Calculated properties

the study of doping limits (r2SCAN+rVV10, against HSE06's band edges) predicts that Y2TeSe2 in Immm has a n-type doping limit below the conduction-band bottom of -0.568 eV and a p-type doping limit above the valence-band top of 0.59 eV.